- Hg$_{2}$Zn$_{2}$OF$_{6}$ (space group Fd$\bar{3}$m), neutral Ar in an interstitial position (Ar$_{\mathrm{i}}$), 44 atoms per supercell, pure elements as reference: AM05 (remark: doubtful: it includes the strain energy of another functional's geometry) formation energy 3.82 eV
- ScZr$_{4}$ (space group C2/m), neutral Sc-on-Zr antisite (ScZr), 30-atom supercell, Sc-rich conditions: MACE-MPA-0 (machine-learned potential) formation energy 0.02 eV
- Sr$_{8}$ZnBi$_{5}$ (space group I$\bar{4}$), neutral Bi vacancy defect (VBi) (site 1 of 2), 28 atoms per supercell, pure elements as reference: PET-OMAD-S (machine-learned potential) formation energy 2.45 eV
- Sn$_{4}$Sb$_{3}$Te (space group Cmmm), neutral Sn vacancy defect (VSn) (next to 5 Sb and 1 Te), 32 atoms per supercell, pure elements as reference: PBEsol formation energy 1.17 eV